## gas-phase reaction [La(tBu)3]2 → 2 La(tBu)3
PBE0-D3(BJ) results
remark: not checked against measurements
Δ_dissH(298 K): 164.3 kJ/mol
reaction entropy change at 298 K, 1 bar: 259 J/(mol K)

## reaction Ru(PhEt)(chd)* → Ru(cyclo[CH2CHCHCHCHCH])(PhEt)* + H* on Ru(0001) precovered with 0.6 PhEt per nm², 1.59 nm² cell, PhEt: ethylbenzene, chd: 1,3-cyclohexadiene
harmonic transition-state theory on rev-vdW-DF2 results
remark: this method missed its lab check on clean surfaces' barriers; any barrier to entering the layer is left out; may be too fast, as any rise to the separated fragments isn't counted
log₁₀ of the reaction probability per gas-surface collision at 300 °C, without blocking by the layer: 0.0

## hexagonal Co (P63/mmc, No. 194), diffusion of interstitial B, ferromagnetic, in the slowest direction, along [001]
PBEsol + harmonic transition-state theory on rescaled RPBE geometries and vibrations results
remark: the same calculation in RPBE missed its lab check on diffusivities
log₁₀ D (D in m²/s) at 100 °C: -23.9
log₁₀ D (D in m²/s) at 400 °C: -16.0
log₁₀ D (D in m²/s) at 800 °C: -12.3
effective activation energy of diffusivity, −kB d(ln D)/d(1/T), at 400 °C: 1.31 eV
log10 of the diffusion pre-exponential factor D0 (m²/s) at 400 °C: -6.2

## 3-atom Cu cluster on bare hexagonal La2O3(0001), lowest-energy structure found, unreacted with the surface
r²SCAN+rVV10 results
remark: this method missed its lab check
Eb/n relative to isolated adatoms (positive = attractive): 0.99 eV
single-atom removal energy, referenced to an isolated adatom on the surface: 1.29 eV
per-atom energy with the bulk metal as zero: 1.74 eV
per-atom atomization energy of the supported cluster, to free atoms and the bare surface: 2.39 eV

## baddeleyite-type HfO2, H-for-O substitution (HO), Wyckoff position 4e, coordinated by 3 Hf and 1 O at an average distance of 2.19 Å
DD-RSH-CAM results
remark: this method missed its lab check
most positive stable charge state: 1 e
lowest stable defect charge state: -1 e

## clean Ir(111) surface, Cl atom (in Cl2Si; bonded to Si) of reacted SiH2Cl2 (split into Cl2Si (on Ir) and 2 × H (on Ir)), surface coverage 0.98 nm⁻²
PBEsol ΔSCF on r²SCAN+rVV10 geometries results
remark: its lab check passed, but had no case like this; other products may be lower
Cl 2p3/2 BE (vs. EF, one-point calibration to experiment): 199.05 eV

## amorphous InGaZnO4 cooled from the melt at 3 K/ps, Zn atom (bonded to 4 O; 2.71 Å from the defect) at interstitial H (charge +1; as a hydroxyl; nearest metals Ga at 2.4 Å, In at 2.6 Å, Zn at 2.7 Å, Zn at 2.7 Å and Ga at 2.9 Å)
r²SCAN results
remark: not checked against measurements; a learned potential made the glass; without the cell's charged background, about 0.2 eV higher per unit of positive charge; with the core hole its sign may differ
initial-state chemical shift of the Zn 1s binding energy from its mean in the defect-free film: -0.24 eV
initial-state chemical shift of the Zn 1s XPS binding energy from the same atom's defect-free value: -0.19 eV

## H2S/bixbyite-Y2O3(111) (clean surface), 0.52 intact molecules per nm²
HSE06-D3//r²SCAN+rVV10 results
remark: not checked against measurements; at best metastable, as a reacted form is lower in r2SCAN+rVV10
adsorption energy (negative if bound): -0.50 eV